| Crystal | System | Functional | Remark | Result |
|---|---|---|---|---|
| Si(100) slab with N surface coverage of 10.2 atoms per square nanometre, built from the bare p(2×2) surface with buckled dimers | reaction 1/2 N2(g) → N(surface), 1.18 nm² cell | HSE06//r2SCAN+rVV10 | r2SCAN+rVV10 missed its lab check on metals; a rebuilt layer, which a real surface needn't reach | average reaction energy from zero to this coverage -1.37 eV; mean energy change of the reaction on going from 6.8 nm⁻² to this coverage -1.70 eV |
| AlCl2(ads) on RuAl(110) with Al/Ru termination | - | rev-vdW-DF2 | this method missed its lab check | formation energy E_f with respect to solid aluminum and gaseous HCl and H2 -3.87 eV |
| Re–Tl pair (neutral atoms, isolated) | lowest electronic state found, relative to the separate atoms | scalar-relativistic PBE0 | not checked against measurements; lacks spin-orbit coupling, which matters here | E_int at R = 1.2 Å 143.1 eV; E_int at R = 1.3 Å 94.72 eV; E_int at R = 1.4 Å 63.45 eV; E_int at R = 1.5 Å 42.33 eV; E_int at R = 1.6 Å 28.16 eV; E_int at R = 1.8 Å 11.84 eV |
| reaction Ir(EtCp)(cod)* + O* → Ir(cyclo[CCH2CH2CHCHCH2CH2CH])(EtCp)* + OH* on Ir(211) precovered with 7.7 O per nm² | 1.82 nm² cell, cod: 1,5-cyclooctadiene | harmonic transition-state theory on rev-vdW-DF2 | this method missed its lab check on clean surfaces' barriers; may be too fast, as any rise to the separated fragments isn't counted | log10 of the forward rate coefficient in s⁻¹ per surface site at 200 °C, for unit coverages of the reactants -1.1; log10 of the forward rate coefficient in s⁻¹ per surface site at 300 °C, for unit coverages of the reactants 1.4; log10 of the forward rate coefficient in s⁻¹ per surface site at 400 °C, for unit coverages of the reactants 3.2 |
| hydroxylated rutile SnO2(110), with 4.7 terminal OH and 4.7 bridging OH per nm² | surface O atom (bonded to 2 Sn, and to In of the adsorbate; 0.7 Å below the adsorbate-free surface's top heavy atom) beside the adsorbed product of the step O-InMe2* + H2O → O-InMe(OH)* + CH4 (earlier: InMe3 binds at O-H and loses Me as CH4), coverage 0.78 per nm² | PBEsol ΔSCF on r2SCAN+rVV10 geometries | its lab check passed, but had no case like this; the product may have lower forms | EB(O 1s) (adsorbate-free surface E_vac = 0, calibrated to one experimental line) 536.12 eV; XPS chemical shift of O 1s from the substrate component 0.18 eV |
| amorphous Ga-Zn oxide (Ga:Zn = 1:5) | Zn atom (neighbours O at 1.90, 1.95 and 2.09 Å; H at 1.64 Å; nearest metal Zn at 2.92 Å; 1.64 Å from the defect) at an O vacancy holding one H (charge +1; as H on metal; the missing O was bonded to 5 Zn; nearest metals Zn at 1.9 Å, Zn at 2.3 Å, Zn at 2.3 Å, Zn at 2.4 Å and Zn at 2.7 Å) | DFT-r2SCAN | such values missed their lab check; a learned potential made the glass | zinc-67 quadrupolar coupling C_Q 25.9 MHz; asymmetry parameter of the nuclear quadrupole interaction 0.32 |
| hydroxylated monoclinic HfO2(-111), with 2.3 terminal OH and 2.3 bridging OH per nm² | one impact of a neutral 25 eV Ar atom, incident along the normal, on a line that passes 0.89 Å from O 1.8 Å below the top and 1.97 Å from O 1.3 Å below the top, slab at 0 K, depths below the host's highest atom, negative above it | r2SCAN molecular dynamics | the total energy wasn't well conserved; one trajectory, not a mean | E_kin of the slab at 201 fs 9.86 eV; E_kin of the slab at 527.6 fs 6.33 eV |
| OH-terminated α-cristobalite SiO2(101) with 4.9 single Si-OH groups per nm² | band of the Si-O stretch of OH bonded to Si (the higher in wavenumber of 2 such; 3 modes per cell) at the reacting site after the step O-SiMe3* + Sn(NMe2)4 → O-Sn(NMe2)3* + SiMe3(NMe2) (earlier: SiMe3(NMe2) binds at O-H and loses NMe2 as HNMe2), 1.6 nm² cell | r2SCAN+rVV10 | such values missed their lab check in r2SCAN+rVV10; the product may have lower forms | harmonic frequency ω of the band's lowest-frequency mode 949 cm⁻¹; maximum harmonic wavenumber among the band's modes 973 cm⁻¹ |
| the third transition state in the aqueous cleavage of the Si-H bond of SiH(NH2)2-H (a cluster model of hydrogen-rich nitride or polysilazane) by water | 3 further explicit waters, in pure water, associative path; at this point: 2 H transfers | ωB97M-V/SMD//B3LYP-D4 | - | Si-H Wiberg bond order (bond to the leaving group) 0.86; intrinsic atomic orbital (IAO) charge on the Si center 1.29 e; IAO charge q(H) of the leaving atom -0.23 e |
| non-crystalline In-Ga oxide of metal composition In:Ga = 2:1 | In atom (bonded to 6 O at 2.12 to 2.25 Å), defect-free, quenched sample 8 | DFT-r2SCAN | such values missed their lab check, which had only other elements; a learned potential made the glass | ¹¹⁵In C_Q -121 MHz; asymmetry parameter of the nuclear quadrupole interaction 0.78 |
| bare Al(111) | surface Al atom (bonded to 9 Al, and to Si of the adsorbate; 0.2 Å above the adsorbate-free surface's top heavy atom) beside the adsorbed product of the step SiH3(NiPr2) → SiH3* + NiPr2*, coverage 0.91 per nm² | PBEsol ΔSCF on r2SCAN+rVV10 geometries | its lab check passed, but had no case like this; the product may have lower forms | Al 2p3/2 core-level binding energy relative to EF (calibrated against one experimental peak) 72.57 eV; XPS chemical shift of Al 2p3/2 from the substrate component -0.08 eV |
| non-crystalline In-Zn oxide of metal composition In:Zn = 1:5 | Zn atom (neighbours O at 1.94, 2.01 and 2.04 Å; H at 1.66 Å; nearest metal Zn at 2.73 Å; 1.66 Å from the defect) at an O vacancy holding two H (charge 0; as two H on metals; the missing O was bonded to 4 Zn; nearest metals Zn at 1.9 Å, Zn at 1.9 Å, Zn at 2.3 Å, Zn at 2.4 Å and Zn at 3.1 Å) | DFT-r2SCAN | such values missed their lab check; a learned potential made the glass | zinc-67 quadrupolar coupling C_Q 9.4 MHz; asymmetry parameter of the nuclear quadrupole interaction 0.83 |
| SiI2CH3/HfSi(210) (Si termination, lattice parameters b < c < a) | - | rev-vdW-DF2 | - | minimum bond length from adsorbed-species silicon to surface hafnium 2.64 Å; minimum bond length from adsorbed-species iodine to surface hafnium 2.94 Å; adsorbate C–H bond length 1.10 Å; adsorbate C–Si bond length 1.90 Å; longest Si–I bond in the adsorbed species 2.75 Å |
| Er-doped tetragonal (P42/nmc) Hf0.5Zr0.5O2 with Er on 6.25% of cation sites and compensating vacancies on 1.56% of O sites | clamped to the polar phase's (001) plane at -2% biaxial strain, in its own lowest orientation, one quasi-random Hf15Zr15Er2O63 cell | r2SCAN+rVV10 | this method missed its lab check | total energy difference with respect to the Pca2_1 ferroelectric film 10.1 meV per formula unit |
| amorphous In-Ga-Zn-O (In:Ga:Zn = 3:2:1) | Ga atom (with a share of the trapped electrons; neighbours O at 1.88, 1.92, 1.93 and 2.19 Å; nearest metal In at 2.85 Å; 1.76 Å from the defect) at an O vacancy holding one H (charge -1; as H on metal; the missing O was bonded to 1 In, 1 Ga and 1 Zn; nearest metals In at 1.7 Å, Ga at 1.8 Å, Ga at 2.7 Å, Ga at 3.1 Å and In at 3.7 Å) | DFT-r2SCAN | such values missed their lab check; a learned potential made the glass; metals trap two of the electrons, and in HSE06 such forms are almost never as stable as charge +1; includes a lasting rearrangement of the glass | ⁷¹Ga quadrupolar coupling constant C_Q 5.9 MHz; asymmetry parameter of the nuclear quadrupole interaction 0.59 |
| amorphous Al2O3 on an amorphous InGaZn4O7 substrate | O atom (bonded to 2 Al at 1.73 Å and 1 Zn at 1.94 Å; bonded to the added Zn; 3.7 Å into the amorphous Al2O3 from the interface) at Zn on Al's site (charge -1; 5.2 Å into the amorphous Al2O3 from the interface) in a stack | DFT-HSE06 | one small model of the interface | ground-state intrinsic atomic orbital (IAO) charge on the oxygen atom -1.01 e |